First-principles data

NiPd5Fe2 (space group I4/mmm) by r²SCAN (remark: doubtful: it includes the strain energy of another functional's geometry) => mixing energy relative to Ni3Fe and Pd3Fe in the Pm-3m structure 27.19 meV atom⁻¹